First-principles data

With hybrid DFT (HSE06), we obtain for interstitial O near the a-Al2O3/a-SiO2 interface (site in a-SiO2 at 5.5 Å from interface no. 1, coordinated by 2 Si in the +1 state and by 2 Si in the -2 state) (remark: one site in one model; the defect moves or rebonds away from this site; not converged with the cell's size; this method missed its lab check; includes rebonding) a vertical transition level relative to the a-Al2O3 valence band maximum, q = +1 → 0 of 2.61 eV, an E_relax after vertical transition (+1 → 0) of 1.94 eV and a mass-weighted structural difference between the equilibrium geometries in charge states +1 and 0 of 5.8 amu^½ Å.